DFT results

According to r²SCAN, Ga-doped ZnTe (F-43m, 2.8×10²⁰ cm⁻³, 1.56% of Zn sites substituted) (non-SOC calculation, ordered array of charge-neutral dopants, undoped r2SCAN+rVV10 cell parameters) (remark: not checked against measurements; its carriers are neither clearly free nor bound) has a doped-to-undoped conduction band velocity ratio at the filling level for one electron per dopant, corrected for supercell band folding of 0.99, a retained spectral weight (unfolded conduction band, at the level for 1 electron/dopant) of 92 %, a Ga character of the conduction band at the Fermi level corresponding to one electron per dopant of 0.5 % and a percentage contribution of the replaced atom to the undoped conduction band, at the level it would fill to if each dopant gave one electron of 0.8 %.
At the HSE06 level, a regular Ge-Ge bond with added 2 H near the interface of GeO2 on Ge(001) (1.1 Å into the Ge from interface 1) (remark: one site in one model; the passivant doesn't stay bonded at the defect; its depth differs with its charge; this method missed its lab check) shows an A_iso(73Ge) of the atom with the highest spin population, q = +1 of -389.1 MHz.